Relaxed structures from a DFT study of the gas-phase abstraction Rh(C2H4)2(acac) + Cl → Rh(CH3C(O)CHC(CH2)O)(C2H4)2 + HCl; acac: acetylacetonate

They can include metastable forms and fragments. Learned potentials proposed many of the starting structures.

The reactants' complex (9 C, 1 Cl, 15 H, 2 O and 1 Rh atoms, doublet), relaxed in ωB97X-D3(BJ):
28
pbc="F F F"
Rh -0.53 -0.567 -0.632
C 0.225 -1.971 -2.109
H 1.3 -1.78 -2.106
H -0.283 -1.801 -3.06
C -0.373 -2.688 -1.088
H -1.363 -3.132 -1.217
H 0.231 -3.081 -0.265
C -2.18 0.043 -1.908
H -2.025 -0.356 -2.913
H -2.171 1.131 -1.824
C -2.683 -0.746 -0.889
H -2.969 -1.785 -1.069
H -3.086 -0.283 0.017
C -0.674 2.914 1.856
H -1.658 2.743 2.317
H 0.017 3.337 2.596
H -0.812 3.636 1.036
C -0.166 1.624 1.262
O -1.02 1.005 0.546
C 1.149 1.213 1.53
H 1.751 1.867 2.16
C 1.746 0.018 1.099
C 3.156 -0.301 1.529
H 3.805 -0.237 0.641
H 3.201 -1.336 1.899
H 3.528 0.388 2.298
O 1.211 -0.869 0.356
Cl 0.674 1.015 -2.062
